Calculated properties

ErCrCoSi₂ (space group P4/nmm, #129) was studied in r2SCAN, where its volume equals 15 Å³ per atom.